At the r2SCAN meta-GGA level, Zn on Si's site in beta-Si3N4 (P63/m) (neutral, 2 unpaired electrons) shows a Zn off-centering distance d_off of 0.06 Å.